Simulation summary

* Hf2WSiO8 in R3m: PET-OMat-S (machine-learned potential) (remark: without LO-TO splitting) highest Γ-point phonon frequency 1096 cm-1
* GeSi2 in #74, under 1.5 GPa pressure: GGA-PBEsol lowest optical-branch frequency at the BZ center (negative for an imaginary mode) 95.28 cm-1
* Mg2AgCd in Fm-3m, -2% uniaxial strain along [111]: PET-MAD-S 1.6 (machine-learned potential) mean atomic volume 18.8 Å³/atom
* In3AlP2As2 in #160: PET-OMAD-S (machine-learned potential) mean atomic volume 25.4 Å³/atom
* TiSiC2 in #156, +1% uniaxial deformation along [0001], cell otherwise fixed: GGA-PBEsol average nearest-neighbor distance 1.919 Å, smallest first-neighbour distance of carbon 1.887 Å, maximum first-shell C–neighbour separation r_max 2.116 Å
* Mg2SnSiO6 in #8: PBEsol+D3(BJ) calculated electronic band gap 2.36 eV
* GeSi3O8 in C2, +0.5% biaxial strain in the (001) plane: GGA-PBEsol calculated electronic band gap 4.63 eV
* MgLiP in #62: GGA-PBE average electron effective mass 0.31 m0
* wurtzite Si0.5Ge0.5 in #186, -1.5% axial strain in the [1-100] direction: Tersoff (force field) mean atomic volume 21.1 Å³/atom
* Zn2NiO3 in P-3m1, -3% biaxial strain in the (0001) plane, other dimensions held: GGA-PBE maximum local spin moment 1.523 Bohr magnetons, elastic strain energy 23.71 meV per atom, average in-plane stress (tensile positive) -13.71 GPa
* LiInO2 in #141, (100) plane strained biaxially by +3.6%, remaining dimensions unchanged: HSE06@PBE calculated smallest valence-to-conduction band gap at the same k-point 3.663 eV
* ordered Hg3P0.5As1.5 in #166: r²SCAN formation energy 0.36 eV/atom
* Na2TaNbO6 in C2: r²SCAN directional harmonic mean hole mass ⟨1/m_h*⟩⁻¹ 2.476 m0
* MgSb2O6 in #136, (001) plane strained biaxially by +3%, remaining dimensions unchanged: PET-OMat-S+D3(BJ) (machine-learned potential) elastic strain energy 22.13 meV per atom, average in-plane stress (tensile positive) 9.485 GPa
* Li3Cd in Fm-3m: PET-OMAD-S (machine-learned potential) mean atomic volume 17.7 Å³/atom
* ordered In0.75Ga0.25Se in #8, +3.6% uniaxial deformation along [010], cell otherwise fixed: PET-OMat-S+D3(BJ) (machine-learned potential) elastic strain energy 7.353 meV per atom, applied uniaxial stress (σ > 0 for tension) 2.254 GPa
* TiWRuAl2 in #107, +1% axial strain in the [100] direction: GGA-PBEsol calculated electronic band gap 0.00 eV
* CaCd2Sb2 in #164: r²SCAN G_VRH 21.96 GPa, isotropic Young's modulus in the Voigt–Reuss–Hill (VRH) scheme 56.62 GPa, elastic tensor component C11 86.34 GPa, elastic tensor component C12 32.71 GPa, elastic tensor component C13 23.87 GPa
* ordered AlSe0.75S0.25 in #160: PBE+D3(BJ) mean atomic volume 23.7 Å³/atom
* Cr4NbN5 in #71: PET-OMat-S (machine-learned potential) G_VRH 113.3 GPa, isotropic Young's modulus in the Voigt–Reuss–Hill (VRH) scheme 290.1 GPa, Poisson's ratio (Voigt–Reuss–Hill average) 0.280, polycrystalline longitudinal sound velocity 7.476 km/s, transverse sound velocity v_t of the polycrystalline aggregate 4.133 km/s, Debye characteristic temperature from elastic data 652.3 K
* ordered GaSe0.25S0.75 in #156, +1.6% biaxial strain parallel to (0001): GW (G0W0@PBEsol) calculated electronic band gap 1.87 eV
* Ni3Fe3Sn2 in P-6m2: revTPSS DOS within ~0.2 eV of E_F 0.829 states/eV per atom, DOS spin polarization near E_F -39.36 %, maximum local spin moment 2.305 Bohr magnetons
* AgVO3 in Fd-3m, on the lattice of AgTaO3: r²SCAN average electron effective mass 0.52 m0
* NiMoP2 in #194, +1.2% axial strain in the [0001] direction: MACE-MPA-0 (machine-learned potential) (remark: without LO-TO splitting) highest Γ-point phonon frequency 291 cm-1